* BaPd3Ge (No. 107): r2SCAN density 8.502 g/cm³, mean distance to the nearest neighbour 2.614 Å, lattice constant a 4.351 Å, lattice constant c 10.92 Å, mean distance from the Pd site to its first shell of neighbours 2.695 Å
* CrHg3 (No. 139): PBEsol (remark: not the ground state) density 13.47 g/cm³, mean distance to the nearest neighbour 3.007 Å, lattice constant a 4.252 Å, lattice constant c 8.912 Å, mean distance from the Hg site to its 12 nearest neighbours 3.055 Å
* BeZn2Se2Te (No. 156): HSE06 density 5.143 g/cm³, mean distance to the nearest neighbour 2.391 Å, lattice constant a 4.013 Å, lattice constant c 19.69 Å, mean distance from the Be site to its 4 nearest neighbours 2.375 Å
* Na6CdSn2 (No. 12): r2SCAN density 3.117 g/cm³, mean distance to the nearest neighbour 3.041 Å, lattice constant a 10.25 Å, lattice constant b 5.458 Å, lattice constant c 9.350 Å, β of the conventional cell 96.63 °
* LaCuSb (No. 194): r2SCAN density 7.220 g/cm³, mean distance to the nearest neighbour 2.849 Å, lattice constant a 4.495 Å, lattice constant c 17.04 Å, mean distance from the Cu site to its 7 nearest neighbours 2.862 Å
* V4C2GaSn (No. 187): r2SCAN density 6.888 g/cm³, mean distance to the nearest neighbour 2.215 Å, lattice constant a 3.004 Å, lattice constant c 12.84 Å, mean distance from the Ga site to its 6 nearest neighbours 2.692 Å
* Na2TeF6 (No. 162), ordering with P-31m symmetry, 33% of pairs unlike: r2SCAN density 4.232 g/cm³, mean distance to the nearest neighbour 2.237 Å, lattice constant a 6.138 Å, lattice constant c 6.918 Å
* niobium gallium carbide MAX phase: PBEsol density 7.844 g/cm³, mean distance to the nearest neighbour 2.329 Å, lattice constant a 3.117 Å, lattice constant c 13.47 Å, mean distance from the Ga site to its 12 nearest neighbours 2.962 Å; vs experimental value: density = 7.73 g/cm³, a = 3.13 Å (H phase (Cr2AlC type))
* TaNiGa2 (No. 123): r2SCAN density 11.08 g/cm³, mean distance to the nearest neighbour 2.710 Å, lattice constant a 3.869 Å, lattice constant c 3.796 Å, mean distance from the Ni site to its 12 nearest neighbours 2.719 Å
* PtLi8 (No. 139): r2SCAN density 2.730 g/cm³
* MnPd4Ag (P-1): PBEsol density 11.05 g/cm³, mean distance to the nearest neighbour 2.715 Å, lattice constant a 3.833 Å, lattice constant b 4.775 Å, lattice constant c 5.564 Å, mean distance from the Ag site to its 12 nearest neighbours 2.762 Å
* CFN (No. 44): HSE06+D3 density 1.465 g/cm³, mean distance to the nearest neighbour 1.188 Å, lattice constant b 4.410 Å, lattice constant c 5.428 Å, mean distance from the F site to its first shell of neighbours 1.257 Å
* NbRu4Al3 (I41/amd): r2SCAN density 8.622 g/cm³, mean distance to the nearest neighbour 2.611 Å, lattice constant a 6.058 Å, lattice constant c 12.13 Å
* Fe3Pt12Cu (No. 123): r2SCAN (remark: not the ground state) density 18.27 g/cm³, mean distance to the nearest neighbour 2.722 Å, lattice constant a 3.889 Å, lattice constant c 15.46 Å, mean distance from the Fe site to its 12 nearest neighbours 2.744 Å
* YbBiO4 (No. 141): HSE06 density 8.345 g/cm³, mean distance to the nearest neighbour 2.020 Å, lattice constant a 7.166 Å, lattice constant c 6.913 Å, mean distance from the Bi site to its 4 nearest neighbours 1.976 Å
* AgCu2AsSe4 (No. 121): r2SCAN density 5.707 g/cm³, mean distance to the nearest neighbour 2.430 Å, lattice constant a 5.804 Å, lattice constant c 10.81 Å, mean distance from the As site to its 4 nearest neighbours 2.413 Å
* Ta4Ir (I4/m): r2SCAN density 17.79 g/cm³, mean distance to the nearest neighbour 2.798 Å, lattice constant a 7.174 Å, lattice constant c 3.322 Å, mean distance from the Ir site to its 8 nearest neighbours 2.798 Å
* PbLa2O4 (No. 227): HSE06 density 6.637 g/cm³, mean distance to the nearest neighbour 2.444 Å, lattice constant a 10.32 Å, mean distance from the Pb site to its 4 nearest neighbours 2.502 Å
* Cu2ZnTiS2Se2 (No. 1): r2SCAN density 4.719 g/cm³, mean distance to the nearest neighbour 2.321 Å, lattice constant a 5.459 Å, lattice constant b 5.464 Å, lattice constant c 6.676 Å, mean distance from the Ti site to its 4 nearest neighbours 2.360 Å
* Mg3Hg2ZnTe6 (No. 8): r2SCAN density 5.406 g/cm³, mean distance to the nearest neighbour 2.753 Å, lattice constant a 19.76 Å, lattice constant b 4.559 Å, lattice constant c 9.149 Å, β of the conventional cell 103.4 °
* AgPdNiGa (Pmmm): r2SCAN density 10.10 g/cm³, mean distance to the nearest neighbour 2.655 Å, lattice constant a 3.630 Å, lattice constant b 3.876 Å, lattice constant c 4.006 Å, mean distance from the Ag site to its 12 nearest neighbours 2.715 Å
* SnSi4C5 (No. 160): r2SCAN density 4.236 g/cm³, mean distance to the nearest neighbour 1.900 Å, lattice constant a 3.175 Å, lattice constant c 39.22 Å, mean distance from the Sn site to its 4 nearest neighbours 2.088 Å
* Ti4GaSiC2 (No. 187): r2SCAN density 4.915 g/cm³, mean distance to the nearest neighbour 2.268 Å, lattice constant a 3.059 Å, lattice constant c 13.06 Å, mean distance from the Ga site to its 12 nearest neighbours 2.936 Å
* Ca3Cu4In2 (No. 12): r2SCAN density 5.131 g/cm³, mean distance to the nearest neighbour 2.710 Å, lattice constant a 11.35 Å, lattice constant b 4.336 Å, lattice constant c 8.633 Å, β of the conventional cell 113.0 °